At the DD-RSH-CAM with spin-orbit coupling level, Bi2Al4O9 in Pbam shows a calculated DD-RSH-CAM direct–fundamental gap difference E_g,dir − E_g of 0.00 eV.
At the DD-RSH-CAM with spin-orbit coupling level, LaSiBO5 in No. 144 shows a calculated DD-RSH-CAM direct–fundamental gap difference E_g,dir − E_g of 0.00 eV.
According to DD-RSH-CAM, O3-NaScO2 in No. 166 has a calculated DD-RSH-CAM direct–fundamental gap difference E_g,dir − E_g of 0.54 eV.
According to DD-RSH-CAM with spin-orbit coupling, ZnV2O6 in Cmce has a calculated DD-RSH-CAM direct–fundamental gap difference E_g,dir − E_g of 0.00 eV.
According to DD-RSH-CAM with spin-orbit coupling, CaBAsO5 in No. 15 has a calculated DD-RSH-CAM direct–fundamental gap difference E_g,dir − E_g of 0.01 eV.
At the DD-RSH-CAM level, B5C6N5 in No. 9 shows a calculated DD-RSH-CAM direct–fundamental gap difference E_g,dir − E_g of 0.00 eV.
According to DD-RSH-CAM with spin-orbit coupling, ZnAu3O4 in No. 166 has a calculated DD-RSH-CAM direct–fundamental gap difference E_g,dir − E_g of 0.73 eV.
At the DD-RSH-CAM with spin-orbit coupling level, pyrochlore lanthanum hafnate in No. 227 shows a calculated DD-RSH-CAM direct–fundamental gap difference E_g,dir − E_g of 0.00 eV.